HfSn(BO3)2 [R-3] was studied in r²SCAN, where its computed min. direct gap equals 4.13 eV and its computed band gap with SOC equals 3.97 eV.
YRh6Si4 [P-6m2] was studied in r²SCAN, where its Y 4d PDOS at E_F (states/eV/Y atom) equals 0.35, its Rh 4d PDOS at E_F (states/eV/Rh atom) equals 0.37 and its Si 3p PDOS at E_F (states/eV/Si atom) equals 0.15.
Nb2Ni2Sn [Cmmm] was studied in r²SCAN, where its imaginary part of the dielectric constant due to interband transitions at 0.5 eV equals 54, its imaginary part of the dielectric constant due to interband transitions at 0.75 eV equals 40, its imaginary part of the dielectric constant due to interband transitions at 1 eV equals 32, its imaginary part of the dielectric constant due to interband transitions at 1.25 eV equals 25, its imaginary part of the dielectric constant due to interband transitions at 1.5 eV equals 28 and its imaginary part of the dielectric constant due to interband transitions at 2 eV equals 26.
Within r2SCAN+rVV10, Zr2TaSe6 [C2/m] is found to have an imaginary part of the dielectric constant due to interband transitions at 3 eV of 3.2 and an imaginary part of the dielectric constant due to interband transitions at 5 eV of 10.